With r2SCAN, we obtain for ordered Cs₀.₅Rb₀.₅Te (P6̄2m) a formation energy per atom of -1.03 eV atom⁻¹.